First-principles data

adsorbed H2O2 on Rh(111) (cyclopentadienyl precoverage 1.9 nm⁻²), 1.57 nm² cell
functional: rev-vdW-DF2
remark: this method missed its lab check on clean surfaces
E_ads (negative if bound): -0.72 eV

AlH2Br at Al-terminated ZrAl3(110) (D0₂₃ phase)
functional: rev-vdW-DF2
remark: this method missed its lab check
E_ads (negative if bound): -2.21 eV
formation energy, ΔE_form, using solid Al, HBr gas and H2 gas as references: -2.38 eV

Ru(Me-amd)2(CO)2 adsorbed on Ru(10-15) precovered with 17.7 Si per nm², 1.69 nm² cell, Me-amd: N,N'-dimethylacetamidinate
functional: r2SCAN+rVV10//rev-vdW-DF2
remark: the same calculation in rev-vdW-DF2 missed its lab check on clean surfaces; the layer is metastable
E_ads (negative if bound): -2.96 eV

SiMeCl3 adsorbed on Si(111), with one H on each top Si atom, coverage 0.87 per nm², intact
functional: ωB97M-V//r2SCAN+rVV10
remark: not checked against measurements
adsorption energy E_ads (negative = exothermic): -0.35 eV

CoCp2 adsorbed on amorphous Al2O3 with 7.2 F per nm², coverage 0.90 per nm², intact
functional: ωB97M-V//r2SCAN+rVV10
remark: not checked against measurements; one small patch, and a learned potential made the glass; the surface is metastable, as it has a lower form
adsorption energy E_ads (negative = exothermic): -1.22 eV

CH3-precovered (7.2 nm⁻²), Al-terminated Al3Ta(110) with adsorbed TaBr5, 1.4 nm² cell
functional: RPBE//rev-vdW-DF2
remark: the same calculation in rev-vdW-DF2 missed its lab check on clean surfaces; an adsorbed state may be short-lived; the layer has a lower arrangement that the search missed
E_ads (negative if bound): 0.51 eV

adsorbed GeH4 on rutile TiO2(110) after fluorination to 5.2 terminal plus 5.2 bridging F per nm², coverage 0.87 per nm², intact
functional: ωB97M-V//r2SCAN+rVV10
remark: not checked against measurements; depends on the slab's thickness; the surface is metastable, as it has a lower form; at best metastable, as a reacted form is lower in r2SCAN+rVV10
adsorption energy E_ads (negative = exothermic): -0.20 eV

NiCl2* on Al/Ni-terminated NiAl(110) precovered with 5.3 C2H5/nm², 0.94 nm² cell
functional: r2SCAN+rVV10//rev-vdW-DF2
remark: the same calculation in rev-vdW-DF2 missed its lab check on clean surfaces; the layer rearranges into a lower form than its reference
E_ads (negative if bound): -2.87 eV
change in adsorption energy relative to the clean surface (positive = weaker binding): -0.11 eV

atomic I adsorbed on Al-terminated Al3Ti(110) precovered with 10.7 C per nm², 1.4 nm² cell
functional: rev-vdW-DF2
remark: this method missed its lab check on clean surfaces; the surface itself rearranges; the layer rearranges into a lower form than its reference; the layer has a lower arrangement that the search missed; may include a further rebuilding of the surface
E_ads (negative if bound): -3.68 eV

MoH2Cp2 adsorbed on Mo(110) precovered with 11.4 O per nm², 1.75 nm² cell
functional: RPBE//rev-vdW-DF2
remark: the same calculation in rev-vdW-DF2 missed its lab check on clean surfaces; an adsorbate's ring lies on the surface, and has nearly left its metal; the layer has a lower arrangement that the search missed
E_ads (negative if bound): 0.25 eV

H2 adsorbed on the Cl-precovered (7.8 nm⁻²), Al/Ir-terminated IrAl(110) surface, 1.02 nm² cell
functional: rev-vdW-DF2
remark: this method missed its lab check on clean surfaces
E_ads (negative if bound): -0.05 eV

SiMe4 adsorbed on amorphous HfO2 with 6.7 F per nm², coverage 0.84 per nm², intact
functional: RPBE-D3//r2SCAN+rVV10
remark: not checked against measurements; one small patch, and a learned potential made the glass; the surface is metastable, as it has a lower form
adsorption energy E_ads (negative = exothermic): -0.65 eV

CH3CH(CH2)CH3-precovered (2.8 nm⁻²), Al-terminated RuAl(100) with adsorbed RuCl4, 1.07 nm² cell
functional: r2SCAN+rVV10//rev-vdW-DF2
remark: the same calculation in rev-vdW-DF2 missed its lab check on clean surfaces; the layer rearranges into a higher form than its reference, and a lower one may exist; may be bound too weakly, as this method favours another spin
E_ads (negative if bound): -5.80 eV
change in adsorption energy relative to the clean surface (positive = weaker binding): 1.25 eV

SiH3CH3 adsorbate on delta-Ni2Si(100) indexed with b < a < c, Ni termination, precovered with CH2CHCH2 at 2.9 nm⁻², 1.05 nm² cell
functional: rev-vdW-DF2
remark: this method missed its lab check on clean surfaces; the layer rearranges into a higher form than its reference, and a lower one may exist
E_ads (negative if bound): -1.28 eV

Ru/Si-terminated CsCl-type RuSi(110) precovered with 7.2 Cl per nm², with SiH4 adsorbed, 0.97 nm² cell
functional: rev-vdW-DF2
remark: this method missed its lab check on clean surfaces; the surface itself rearranges; the layer rearranges into a higher form than its reference, and a lower one may exist
E_ads (negative if bound): -0.97 eV

O-precovered (12.1 atoms/nm²) Si termination of tetragonal WSi2(112) with one Cl adatom added, 1.24 nm² cell
functional: optB88-vdW//rev-vdW-DF2
remark: the same calculation in rev-vdW-DF2 missed its lab check on clean surfaces; the surface itself rearranges; the layer rearranges into a higher form than its reference, and a lower one may exist; may include a further rebuilding of the surface
E_ads (negative if bound): -3.51 eV
change in adsorption energy relative to the clean surface (positive = weaker binding): 0.29 eV

atomic I adsorbed on Al-terminated θ-CuAl2(001) precovered with 3.4 CH3CH(CH2)CH3 per nm², 1.46 nm² cell
functional: r2SCAN+rVV10//rev-vdW-DF2
remark: the same calculation in rev-vdW-DF2 missed its lab check on clean surfaces; the surface itself rearranges
E_ads (negative if bound): -2.87 eV
change in adsorption energy relative to the clean surface (positive = weaker binding): 0.11 eV

CH3NC(CH3)NCH2(ads) on Cu(111)
functional: RPBE//rev-vdW-DF2
remark: the same calculation in rev-vdW-DF2 missed its lab check
E_ads (negative if bound): -0.09 eV
formation energy w.r.t. CH4(g) + NH3(g) + H2(g): 6.69 eV

CH3 on the (211) surface of iridium precovered with 9.1 CO species per nm², 1.09 nm² cell
functional: RPBE//rev-vdW-DF2
remark: the same calculation in rev-vdW-DF2 missed its lab check on clean surfaces
E_ads (negative if bound): -0.90 eV
change in adsorption energy relative to the clean surface (positive = weaker binding): 1.28 eV

Ru(EtCp)2 adsorbed on bare θ-TaN(0001), ending in Ta, coverage 1.12 per nm², intact
functional: rev-vdW-DF2
remark: the same calculation in r2SCAN+rVV10 missed its lab check; partly dissociated, with a bond stretched by over 18%; the surface is metastable, as it has a lower form
adsorption energy E_ads (negative = exothermic): -5.38 eV

CH3CH2CH3 on the Co/Si-terminated (110) surface of CoSi2
functional: optB88-vdW//rev-vdW-DF2
remark: the same calculation in rev-vdW-DF2 missed its lab check
E_ads (negative if bound): -0.45 eV
ΔEf [CH4(g)/H2(g) reference]: 0.88 eV

CoH(PF3)4 adsorbed on Co/Si-terminated CoSi(100) precovered with 5.1 CH3 per nm², 1.56 nm² cell
functional: r2SCAN+rVV10//rev-vdW-DF2
remark: the same calculation in rev-vdW-DF2 missed its lab check on clean surfaces; it may split as it lands; the slab's lower magnetic state isn't used
E_ads (negative if bound): -0.53 eV
change in adsorption energy relative to the clean surface (positive = weaker binding): 0.31 eV

Zr(NMe2)4 adsorbed on a free monolayer of WS2, coverage 0.72 per nm², intact
functional: HSE06-D3//r2SCAN+rVV10
remark: not checked against measurements
adsorption energy E_ads (negative = exothermic): -1.23 eV

H2Se adsorbed on bare monoclinic ZrO2(-111), coverage 0.75 per nm², intact
functional: rev-vdW-DF2//r2SCAN+rVV10
remark: not checked against measurements; at best metastable, as a reacted form is lower in r2SCAN+rVV10
adsorption energy E_ads (negative = exothermic): -0.57 eV

Sn(NMe2)4 adsorbed on Ge(100)-(2×1), with one H on each dimer atom, coverage 0.78 per nm², intact
functional: r2SCAN+rVV10
remark: not checked against measurements; at best metastable, as a reacted form is lower in r2SCAN+rVV10
adsorption energy E_ads (negative = exothermic): -0.72 eV

C6H6 on Si-precovered (17.7 nm⁻²), Si-terminated Mo3Si(110), 1.35 nm² cell
functional: optB88-vdW//rev-vdW-DF2
remark: the same calculation in rev-vdW-DF2 missed its lab check on clean surfaces; the search may have missed a lower arrangement of the layer
E_ads (negative if bound): -0.75 eV
change in adsorption energy relative to the clean surface (positive = weaker binding): -0.13 eV

MoF6 adsorbed at the bare (100) facet of MgO, coverage 0.71 per nm², intact
functional: ωB97M-V//r2SCAN+rVV10
remark: not checked against measurements; a bond of the surface opens
adsorption energy E_ads (negative = exothermic): -2.20 eV

Al(C2H5)3/F-covered γ-TiAl(110) (Al-terminated, 17.5 F/nm²), 1.37 nm² cell
functional: rev-vdW-DF2
remark: this method missed its lab check on clean surfaces; the surface itself rearranges; the layer has a lower arrangement that the search missed; the search may have missed a lower arrangement of the layer; may include a further rebuilding of the surface
E_ads (negative if bound): -1.02 eV

CH3Cl adspecies on the Al termination of Ni2Al3(10-11)
functional: optB88-vdW//rev-vdW-DF2
remark: the same calculation in rev-vdW-DF2 missed its lab check
E_ads (negative if bound): -0.48 eV
formation energy w.r.t. CH4(g) + HCl(g) + H2(g): 0.34 eV

adsorbed PH3 on rutile GeO2(110) after fluorination to 5.6 terminal plus 5.6 bridging F per nm², coverage 0.93 per nm², intact
functional: ωB97M-V//r2SCAN+rVV10
remark: not checked against measurements; depends on the slab's thickness
adsorption energy E_ads (negative = exothermic): -0.23 eV

PH3 on the clean SrO-terminated tetragonal SrTiO3(001) surface, coverage 0.83 per nm², intact
functional: r2SCAN+rVV10
remark: not checked against measurements; the real surface's reconstruction is left out
adsorption energy E_ads (negative = exothermic): -0.41 eV

Al(CH3)2Cl* on Al/Co-terminated CoAl(110) precovered with 3.3 PF3/nm², 0.91 nm² cell
functional: RPBE//rev-vdW-DF2
remark: the same calculation in rev-vdW-DF2 missed its lab check on clean surfaces; an adsorbate has partly split
E_ads (negative if bound): 0.48 eV